With r²SCAN, we obtain for trigonal lithium strontium chromium fluoride (LiSrCrF6) (space group P-31c) a net magnetization of 0.3 μ_B/atom.

Calculations on Pt2Si (space group P63/mmc) (at 10 GPa) with GGA-PBE yield a density of states within about 0.2 eV of the Fermi energy of 0.423 states/eV per atom.

With GGA-PBE, we obtain for tetragonal barium iron niobium oxide (Ba2FeNbO6) (space group P4/mmm) (ferromagnetic (110) planes stacked antiferromagnetically) an atomic volume of 14 Å^3/atom.

Calculations on trigonal titanium chromium nitride (Ti2CrN3) (space group P-3m1) (constrained to the Ti2MoN3 lattice) with GGA-PBEsol yield a density of states within about 0.2 eV of the Fermi energy of 0.524 states/eV per atom, a spin polarisation near the Fermi level of 19.39 % and a highest spin moment of any atom of 2.066 Bohr magnetons.